Compound, Symmetry, Functional, Remark, "E_mix (ref. Ti4N and Hf4N, both Cmmm) [meV atom⁻¹]"
Hf3TiN, #38, r2SCAN-L, doubtful: it includes the strain energy of another functional's geometry, 23.77